Calculated properties

formula & symmetry & system & method & remark & result \\
\hline
amorphous gallium-zinc oxide (5:1 Ga:Zn) & - & O atom (neighbours Ga at 1.83 Å (which has 4 O), Zn at 1.91 Å (4 O), Ga at 1.91 Å (5 O)), defect-free, quenched sample 3 & LAK ΔSCF on r²SCAN geometries & not checked against measurements; a learned potential made the glass & core-level O 1s binding-energy shift (relative to its element's mean in the defect-free film) -0.30 eV \\
Hf2Si2O5N2 (amorphous) & - & reaction Hf-N + HCl → Hf-Cl + H-N of one molecule with one Hf-N bond, at one 2.01 Å bond picked for a low transition state, with the attacked Hf bonded to 3 O and 2 N, and the leaving N to 4 Hf at angles of 96°, 103° and 151° to the bond, before the molecule comes & r²SCAN+rVV10 & a learned potential made the glass & Bader charge of the attacked Hf 2.42 e; Bader charge of the leaving N -1.72 e \\
wurtzite gallium nitride & P63mc & Be interstitial defect complexed with Al substituting for Ga (Be_i–Al_Ga), charge +2, Cs symmetry, local vibrational mode: the highest of 10 found about its light atoms & PBEsol at r²SCAN's lattice & further local modes may be missing & harmonic wavenumber 841 cm-1 \\
zeta-niobium pentoxide & - & F interstitial defect (F_i) & G0W0@r²SCAN + r²SCAN relaxation energies & a lower state may be missing; the host's gap is unsure; the carriers probably lie mostly on the host's atoms; the guest may have taken a host atom's site; not converged with the cell's size; not checked against measurements & transition level above valence band (+2/+1) 1.81 eV \\
lutetium-doped ZrO2 in the polar Pca2_1 phase, Lu on 6.25% of cation sites with compensating V_O on 1.56% of O sites & - & (111) film at -2% biaxial strain, one quasi-random Zr30Lu2O63 cell, lowest unconstrained path found for polarization reversal in 32 formula units & r²SCAN+rVV10 & - & volume per cation site (at the transition state) 33.61 Å³; theoretical band gap (at the transition state) 4.10 eV \\
reaction HfCpNCl2* → HfCpNCl* + Cl* on Hf/N-terminated HfN(100) & - & - & optB88-vdW//rev-vdW-DF2 & the same calculation in rev-vdW-DF2 missed its lab check & activation barrier from the adsorbed reactant 0.08 eV \\
interstitial H near the interface of Si3N4 on GaN(1-100) & - & 2.2 Å into the GaN from interface 2, bonded to 1 N at charge +1, bonded to 3 Ga at charge -1 & TASK & one site in one model; its rebonding leaves an atom further out short of a bond; the defect moves or rebonds away from this site; the H stays a proton, with its electrons on the stack's own atoms; the same calculation in HSE06 missed its lab check & effective correlation energy U (charge 0) -0.75 eV \\
all-amorphous ZrO2-on-Al2O3 stack & - & Zr atom (bonded to 6 O at 2.01 to 2.15 Å; 2.2 Å from the defect's centre; 4.7 Å into the amorphous ZrO2 from the other interface) at an O vacancy (charge +2; 5.5 Å into the amorphous ZrO2 from the interface) in a stack & r²SCAN ΔSCF on HSE06 geometries & atoms' shifts narrowly missed their lab check; one small model of the interface; includes a wider rearrangement of the stack & core-level Zr 3d binding-energy shift (relative to the same atom without the defect) 0.15 eV \\
homogeneous gas-phase ligand-transfer reaction WOF4 + SiH3N(CH3)2 → WO(N(CH3)2)F3 + SiH3F & - & - & transition-state theory with Eckart tunneling on r²SCAN-D4//ωB97X-D3(BJ) (ωB97X-V for some structures) & not checked against measurements; overstated, as the saddle lies below the reactants & log10 of the rate constant in cm³ molecule⁻¹ s⁻¹ (100 °C, high-pressure limit) -13.5; log10 of the rate constant in cm³ molecule⁻¹ s⁻¹ (200 °C, high-pressure limit) -14.0; log10 of the rate constant in cm³ molecule⁻¹ s⁻¹ (300 °C, high-pressure limit) -14.3; log10 of the rate constant in cm³ molecule⁻¹ s⁻¹ (400 °C, high-pressure limit) -14.5 \\
zinc-blende aluminum arsenide & F-43m & In interstitial defect (In_i), in the lowest form on its migration path & HSE06 hybrid DFT & a rival form or path lies close; not checked against measurements & isotropic principal value of the elastic dipole (positive if it expands the crystal) (charge +1, Fermi level at the valence band top) 11.6 eV \\
amorphous gallium-zinc oxide (1:1 Ga:Zn) & - & Zn atom (bonded to 4 O; 2.96 Å from the defect) at interstitial H (charge -1; as a hydroxyl; nearest metals Zn at 2.5 Å, Zn at 2.6 Å, Zn at 3.0 Å, Ga at 3.0 Å and Zn at 3.2 Å) & r2SCAN meta-GGA & not checked against measurements; a learned potential made the glass; metals trap two of the electrons; without the cell's charged background, about 0.2 eV higher per unit of positive charge; with the core hole its sign may differ & initial-state Zn 1s binding-energy shift (relative to its element's mean in the defect-free film) 0.01 eV; initial-state Zn 1s binding-energy shift (relative to the same atom without the defect) 0.06 eV \\
pristine Ag(111) & - & ordered monolayer of the alkyne C20H38 (R-C≡CH → RCC* + ½ H2, R = octadecyl), 5.56 molecules per nm², 2 per cell & r²SCAN+rVV10 on rev-vdW-DF2 geometries & not checked against measurements & reaction energy per molecule (from the uncoated surface and the gas, negative if favourable) -1.71 eV; work function of the uncoated surface 4.53 eV \\
cobalt disilicide (CoSi2) & Fm-3m & site-exchange disorder, long-range order parameter 0.74, where 1 is ordered and 0 random, begun with parallel moments & GGA-PBEsol & not fully relaxed & mean size of an atom's magnetic moment 0.05 μB; largest size of an atom's magnetic moment 1.32 μB \\
amorphous indium-zinc oxide (2:1 In:Zn) & - & O atom (bonded to 2 In and 1 Zn at 1.88 to 2.09 Å), defect-free, quenched sample 8 & r2SCAN meta-GGA & such values missed their lab check; a learned potential made the glass & quadrupole coupling C_Q of ¹⁷O 4.12 MHz; field-gradient asymmetry η 0.75 \\
surface obtained by adding 9.1 O atoms per nm² to bare Cu(111) & - & recoil ejection of O from the surface, kick along the outward normal to the O atom, which has 4 O-Cu bonds to the surface and lies 1.45 Å below the highest atom, 0.66 nm² cell at 0 K & r²SCAN molecular dynamics & this method missed its lab check on differences between elements' cohesive energies & threshold recoil energy 7.12 eV; ratio of the threshold recoil energy to the frozen-atom removal energy 1.19 \\
reaction Cu(Me-amd)* + H* → Cu* + HMe-amd* on Al/Cu-terminated θ-CuAl2(101) & - & HMe-amd: N,N'-dimethylacetamidine, Me-amd: N,N'-dimethylacetamidinate & harmonic transition-state theory on r²SCAN+rVV10//rev-vdW-DF2 & the same calculation in rev-vdW-DF2 missed its lab check on barriers & log10 of the forward rate constant in s⁻¹ (200 °C, per site at unit coverages) -2.3; log10 of the forward rate constant in s⁻¹ (300 °C, per site at unit coverages) 0.4; log10 of the forward rate constant in s⁻¹ (400 °C, per site at unit coverages) 2.3; log10 of the backward rate constant in s⁻¹ (300 °C, per site at unit coverages) 7.1 \\